Simulation summary

r2SCAN+rVV10 predicts that the ligand transfer F* + WCl6 → Cl* + WFCl5, which hands Cl to a top Si atom (originally bonded to 3 O and 1 F) on α-cristobalite SiO<sub>2</sub>(101) with an F coverage of 4.9 nm⁻² (1.63 nm^2 surface supercell) has a Cl-Si distance of the newly formed bond in the product of 2.01 Å.
DFT-r2SCAN predicts that a substitutional Ta impurity at the Ga site in cubic ordered Ga<sub>0.25</sub>Al<sub>0.75</sub>P (P-43m) (alloy with an ordered atomic arrangement) has a net atomic charge of Ta from Bader analysis, defect charge state +2 of 1.77 e, a net atomic charge of Ta from Bader analysis, defect charge state +1 of 1.61 e and a net atomic charge of Ta from Bader analysis, defect charge state 0 of 1.41 e.
HSE06-D3(BJ)//r2SCAN+rVV10 gives the etch reaction MgO(s) + 2 HCl(g) + CH3CN(g) → MgCl2(CH3CN)(g) + H2O(g) of bulk MgO (Fm-3m) (remark: only r2SCAN+rVV10 has a lab check's verdict) an overall reaction energy per atom removed of 0.54 eV.
harmonic transition-state theory on optB88-vdW//rev-vdW-DF2 gives loss of N(CH<sub>3</sub>)<sub>2</sub> from Al(N(CH<sub>3</sub>)<sub>2</sub>)2(EtCp)* to give Al(N(CH<sub>3</sub>)<sub>2</sub>)(EtCp)* and N(CH<sub>3</sub>)<sub>2</sub>* on the Al termination of NiAl(100) (remark: the same calculation in rev-vdW-DF2 missed its lab check on barriers; an adsorbate's ring lies on the surface, and has nearly left its metal) a log10(k<sub>1</sub>/s⁻¹), forward step, T = 200 °C of 4.6, a log10(k<sub>1</sub>/s⁻¹), forward step, T = 300 °C of 6.1, a log10(k<sub>1</sub>/s⁻¹), forward step, T = 400 °C of 7.2 and a log10 of the reverse rate constant in s⁻¹ at 300 °C, per site at unit coverages of 3.6.
DFT-r2SCAN gives the 54 In atoms in amorphous indium gallium oxide with an atomic In:Ga ratio of 3:1 (quenched, defect-free, sample ID 5) (remark: not checked against measurements; a learned potential made the glass) an initial-state In 1s core-electron binding energy (CEBE) relative to the mean of all In atoms, averaged across the 16 with bonds to 5 O of 0.06 eV, an initial-state In 1s core-electron binding energy (CEBE) relative to the mean of all In atoms, averaged across the 34 with bonds to 6 O of -0.03 eV and an initial-state In 1s core-electron binding energy (CEBE) relative to the mean of all In atoms, averaged across the 3 with bonds to 7 O of -0.09 eV.
r2SCAN ΔSCF gives an O atom (of a hydroxyl; neighbours Ga at 1.89 Å (which has 4 O), Ga at 1.92 Å (5 O); H at 0.972 Å; 0.97 Å from the defect) at interstitial H (charge -1; as a hydroxyl; nearest metals Ga at 2.6 Å, Ga at 2.6 Å, Ga at 2.8 Å, Ga at 3.4 Å and Zn at 3.4 Å) in amorphous In-Ga-Zn oxide (In:Ga:Zn = 2:3:1) (remark: a learned potential made the glass; it may ionize in a larger cell; metals trap two of the electrons, and in HSE06 such forms are almost never as stable as charge +1; without the cell's charged background, about 0.2 eV higher per unit of positive charge) an O 1s BE shift vs. mean O BE of the defect-free film of 2.27 eV.
PBE0-D3(BJ)//ωB97X-D3(BJ) gives the gas-phase abstraction Ru(CH3)Cp(CO)2 + NH2 → Ru(CH2)Cp(CO)2 + NH3 (remark: the same calculation in ωB97M-V missed its lab check on activation energies) a ΔH‡ (298 K, doublet path, vs. separated reactants) of 2.2 kJ/mol.
r2SCAN ΔSCF on r2SCAN+rVV10 geometries predicts that an S atom (in C2H5S; bonded to C, and to Al of the surface; accepting 2 H bonds from O) of reacted EtSH (split into C2H5S (on Al) and H (on O)) on hydroxylated α-Al<sub>2</sub>O<sub>3</sub>(1-102) substrate with 4.1 × 10¹⁴ terminal and 4.1 × 10¹⁴ bridging OH groups per cm² (areal coverage of 0.82 per square nanometer) (remark: not checked against measurements; other products may be lower) has a S 2p3/2 binding energy shift vs. S bound to H and C in gaseous EtSH of -2.39 eV, an initial-state part of the S 2p3/2 shift (relative to S bonded to H and C in gaseous EtSH) of -0.74 eV and a final-state (screening) part of the S 2p3/2 shift (relative to S bonded to H and C in gaseous EtSH) of -1.65 eV.
DFT-r2SCAN gives the complex formed by a substitutional Ta impurity at the W site and a substitutional N impurity at the Se site in 2H-tungsten diselenide (2H polytype, at the measured lattice, charge 0, Cs symmetry, local vibrational mode: the 4th highest of 4, mostly of atoms other than the defect's N, in a phonon gap) (remark: its lab check passed, but had no case like this) an ω<sub>harm</sub> of 164 cm^-1.
PBEsol on r2SCAN geometries predicts that Y_Ta substitutional defect in amorphous Ta<sub>4</sub>N (site average) (remark: not checked against measurements; a learned potential made the glass; only 1 site gave a value; sites were chosen for an easy hop of the host's atom) has an energy barrier for hopping into an adjacent Ta vacancy of 0.22 eV and an activation energy of the vacancy hop relative to that of Ta itself (difference in barriers minus vacancy binding) of -1.51 eV.
RPBE//r2SCAN+rVV10 gives the etch reaction InF3(s) + 2 CH3CN(g) → InF3(CH3CN)2(g) of solid InF<sub>3</sub> (R-3c) (remark: only r2SCAN+rVV10 has a lab check's verdict) an overall reaction energy per atom removed of 0.78 eV.
r2SCAN+rVV10 gives an isolated Al adatom on Al(111) with 0.25 ML of Bi substituted into the surface layer (remark: the adatom is metastable, as it's lower once it enters or rearranges the surface; the added element's arrangement is assumed) an energy change on swapping places with a surface atom of -1.055 eV.
LAK on r2SCAN geometries gives an O atom (bonded to 3 In and 1 Zn; 3.03 Å from the defect) at an O vacancy holding one H (charge +1; as H on metal; the missing O was bonded to 2 In and 2 Zn; nearest metals Zn at 1.9 Å, In at 2.2 Å, In at 2.3 Å, Zn at 2.7 Å and In at 3.8 Å) in amorphous indium zinc oxide with an atomic In:Zn ratio of 5:1 (remark: such values missed their lab check; a learned potential made the glass) a ¹⁷O C_Q of -1.78 MHz.
DFT-r2SCAN gives Cu_Zn at the Zn core of the 30° Shockley partial dislocation in cubic zinc selenide (ZnSe) (F-43m) (Burgers vector 1/6⟨112⟩, line along ⟨110⟩, glide plane (111), core structure: glide set, unreconstructed, one defect per 16.0 Å of line) (remark: this method missed its lab check in Si; includes the potential of a charged line, which depends on the cell) a binding energy to the dislocation (positive = attractive) at a Fermi level 0.57 eV above the VBM of 0.85 eV and a binding energy to the dislocation (positive = attractive) at a Fermi level 1.56 eV above the VBM of 0.85 eV.
DFT-r2SCAN predicts that a Zn atom (bonded to 4 O at 1.93 to 2.07 Å) in amorphous Ga-Zn oxide (Ga:Zn = 1:5) (defect-free, quenched sample 6) (remark: such values missed their lab check; a learned potential made the glass) has a ⁶⁷Zn NQCC (C_Q) of 15.1 MHz and an EFG asymmetry parameter η of 0.58.
PBEsol ΔSCF on r2SCAN+rVV10 geometries gives a surface Mo atom (bonded to 2 O and 10 Mo, and to N of the adsorbate; 1.0 Å below the adsorbate-free surface's top heavy atom) beside intact adsorbed Ti(NMe2)4 on Mo(110) surface with a 1/2 ML (2×1) oxygen overlayer in threefold sites (areal coverage of 0.89 per square nanometer) (remark: its lab check passed, but had no case like this; at best metastable, as a reacted form is lower) a Mo 3d5/2 binding energy (referenced to the Fermi level, calibrated to one measured line) of 228.31 eV and a Mo 3d5/2 chemical shift referenced to the substrate's own Mo 3d5/2 line of 0.41 eV.
HSE06 on r2SCAN geometries predicts that an O atom (neighbours In at 2.06 Å (which has 5 O), In at 2.09 Å (5 O), In at 2.10 Å (6 O); 2.58 Å from the defect) at an O vacancy holding one H (charge -1; as H on metal; the missing O was bonded to 3 In; nearest metals In at 1.9 Å, In at 2.0 Å, In at 2.4 Å, In at 3.0 Å and Ga at 3.5 Å) in amorphous indium gallium zinc oxide with an atomic ratio of In:Ga:Zn = 3:2:1 (remark: such values missed their lab check; a learned potential made the glass; metals trap two of the electrons, and in HSE06 such forms are almost never as stable as charge +1; the sign means little, as η is near 1) has a ¹⁷O C_Q of -3.81 MHz and an EFG asymmetry parameter η of 0.91.
DD-PBE0 on HSE06 geometries predicts that the complex formed by a H interstitial and a substitutional Y impurity at the Zr site in ordered Hf<sub>0.5</sub>Zr<sub>0.5</sub>O<sub>2</sub> (Pc) (polar orthorhombic phase, Hf and Zr in alternate (001) planes, charge -1, spin 1/2, about C1 symmetry, nucleus: Hf with 7 O at 2.04 to 2.28 Å and 1 H at 2.40 Å, 3.38 Å from the atom with the most spin) (remark: this charge is never the stable one) has an atomic spin population (Voronoi partitioning) of 0.030 electrons.
rev-vdW-DF2 gives an ordered monolayer of the thiol C7H8S (R-SH → RS* + H*, R = benzyl, H* on a surface anion) on bare m-HfO<sub>2</sub>(001) surface (remark: this kind of calculation missed its lab check; at one density or more, includes a rearrangement of the surface) a packing density with the lower energy per molecule (2.53 vs. 3.79) of 2.53 molecules/nm².
DFT-r2SCAN gives an O atom (bonded to 2 Ga and 1 Zn at 1.84 to 1.91 Å) in amorphous gallium zinc oxide with an atomic Ga:Zn ratio of 1:2 (quenched, defect-free, sample ID 5) (remark: such values missed their lab check; a learned potential made the glass) a ¹⁷O C_Q of 4.68 MHz and an EFG asymmetry parameter η of 0.70.
HSE06 on r2SCAN geometries gives a Ga atom (neighbours O at 1.89, 1.89 and 1.91 Å; H at 1.56 Å; nearest metal Ga at 2.78 Å; 1.56 Å from the defect) at an O vacancy holding one H (charge 0; as H on metal; the missing O was bonded to 1 Ga and 2 Zn; nearest metals Ga at 1.7 Å, Zn at 2.8 Å, Zn at 2.8 Å, In at 3.0 Å and In at 3.6 Å) in amorphous InGaZnO4 of low density (4.75 g/cm³) (remark: a learned potential made the glass; this form is never the stable one in HSE06) a N<sub>s</sub>↑ − N<sub>s</sub>↓ in the atom's PAW sphere of 0.001 electrons, a p spin population ρ<sub>p</sub> inside the atom's PAW sphere of 0.002 electrons and a d spin density integrated over the atom's PAW sphere of 0.001 electrons.
rev-vdW-DF2 predicts that the band of the rock of NH2 bonded to Si (mixed with the Si-N stretch of NH bonded to Hf and Si; the lower in wavenumber of 2 such; one mode per cell) at the reacting site after the step N-H* + HfCp(NMe2)3 → N-Hf(C5H5)(NMe2)2* + HNMe2 on β-phase Si<sub>3</sub>N<sub>4</sub> (0001) surface with areal densities of 6.0 NH<sub>2</sub>/nm² and 6.0 NH/nm² (supercell cross-section 1.5 nm²) (remark: such values missed their lab check in r2SCAN+rVV10; the product may have lower forms) has a harmonic vibrational wavenumber ν̃ of 855 cm^-1.
r2SCAN+rVV10//rev-vdW-DF2 gives Ti(N(CH3)2)2Cl2 adsorbed on Si-terminated C54-TiSi2(111) precovered with 8.8 Si per nm² (cell cross-section 1.36 nm^2) (remark: the same calculation in rev-vdW-DF2 missed its lab check on clean surfaces) an adsorption energy E<sub>ads</sub> (negative = bound) of -1.00 eV.
r2SCAN ΔSCF gives an In atom (neighbours O at 2.08, 2.10, 2.12, 2.16 and 2.17 Å; nearest metal Ga at 3.26 Å; 1.92 Å from the defect) at an O vacancy (charge +2; the missing O was bonded to 1 In and 2 Ga; nearest metals Ga at 1.8 Å, In at 1.9 Å, Ga at 2.9 Å, Ga at 3.2 Å and In at 3.7 Å) in amorphous indium gallium oxide with an atomic In:Ga ratio of 1:1 (remark: not checked against measurements; a learned potential made the glass; without the cell's charged background, about 0.2 eV higher per unit of positive charge) an In 3d BE shift vs. mean In BE of the defect-free film of 0.11 eV.
RPBE//rev-vdW-DF2 predicts that the reaction Ni(EtCp)2(g) + 2 SiH2Cl2(g) → NiSi2(s) + 2 cyclo[C(CHCH3)CHCHCHCH](g) + H2(g) + 4 HCl(g) (remark: this method missed its lab check, putting depositions too far uphill) has an electronic contribution to the reaction energy of 2.95 eV, a reaction free energy ΔG(T = 200 °C, p<sub>i</sub> = 1 bar for each gas) of 0.09 eV, a reaction free energy ΔG(T = 300 °C, p<sub>i</sub> = 1 bar for each gas) of -0.42 eV and a reaction free energy ΔG(T = 400 °C, p<sub>i</sub> = 1 bar for each gas) of -0.95 eV.
r2SCAN+rVV10 predicts that the removal of one surface atom as NH3(g) on GaN(10-10), with one F on each top Ga and one H on each top N, after adsorbing 4.1 HF per nm² (0.99 nm² cell) (remark: not checked against measurements; a rebuilt layer, which a real surface needn't reach; an upper bound) has a minimum removal energy over the sites sampled, any ligands coming from the surface of 3.83 eV.
DFT-PBEsol gives a 5-atom W cluster on the bare RuAl(110) surface (putative global minimum, unreacted with the surface) (remark: the same calculation in r2SCAN+rVV10 missed its lab check) a −E<sub>form</sub> per atom of the adsorbed cluster, relative to isolated adatoms (positive = stable) of 0.45 eV, an adatom detachment energy (one atom, final state an isolated adatom) of 1.21 eV, a formation energy per atom with respect to bulk metal of 1.50 eV, a mean adsorption energy per atom relative to free atoms (positive = exothermic) of 7.64 eV and an E_3 + E_2 − E<sub>N</sub> (adsorbed clusters, N the total number of atoms) of 1.58 eV.
PBEsol on HSE06 geometries predicts that the complex formed by an O vacancy defect and a substitutional Nb impurity at the Zr site in monoclinic zirconium dioxide (charge -1, spin 1, on the O site with 4 Zr at a mean 2.21 Å, about C1 symmetry, nucleus: Nb with 6 O at 2.12 to 2.27 Å, part of the defect and with the most spin) (remark: transition-metal guests' couplings missed their lab check; much of the isotropic part may be the PAW potential's error; the PAW potential put a test molecule's isotropic part far off; the orbital term is left out, and may be large) has an isotropic hyperfine parameter a(⁹³Nb) of -89.1 MHz.
transition-state theory on RPBE with r2SCAN+rVV10's prefactor gives a single Nb adatom at a close-packed step of Ir(100) (remark: the same calculation in r2SCAN+rVV10 missed its lab check on barriers) a single-path rate of adatom descent at the step via the hopping mechanism at 25 °C of 1.3e-18 s⁻¹, a single-path rate of adatom descent at the step via the hopping mechanism at 100 °C of 1.6e-12 s⁻¹, a single-path rate of adatom descent at the step via the hopping mechanism at 250 °C of 1.4e-05 s⁻¹ and a single-path rate of adatom descent at the step via the hopping mechanism at 400 °C of 0.097 s⁻¹.
DFT-r2SCAN predicts that an O atom (bonded to 2 Ga and 1 Zn at 1.82 to 1.93 Å) in amorphous indium gallium zinc oxide with an atomic ratio of In:Ga:Zn = 1:4:1 (quenched, defect-free, sample ID 8) (remark: such values missed their lab check; a learned potential made the glass) has a ¹⁷O C_Q of 4.29 MHz and an EFG asymmetry parameter η of 0.27.
r2SCAN+rVV10 gives rutile-type TiO<sub>2</sub> with 1 Zn and 2 Sb substituted on the Ti sublattice per 16-formula-unit cell (most stable configuration found, cell and ions fully relaxed, P1 symmetry, ideal rutile axes (a ≤ b)) (remark: not checked against measurements; the rutile cell can't hold a distortion that may lower it; functionals disagree on whether it's polar; the cell is polar, so this may be a frozen ferroelectric's response; its symmetry isn't settled; undoped rutile TiO2 comes out much too soft; includes local shifts around the defects) an ionic contribution to the polarization based on formal charges of 4.8 μC cm⁻².
HSE06//r2SCAN+rVV10 gives the reaction 1/2 O2(g) → O(surface) on O-covered 4H-SiC(11-20) (bare starting surface, 22.4 O nm⁻²) (1.07 nm^2 surface supercell) (remark: r2SCAN+rVV10 missed its lab check on metals; a lower structure may exist; a rebuilt layer, which a real surface needn't reach) a mean reaction energy between zero coverage and this coverage of -3.47 eV and a coverage-averaged reaction energy, 14.9 nm⁻² → this coverage of -2.81 eV.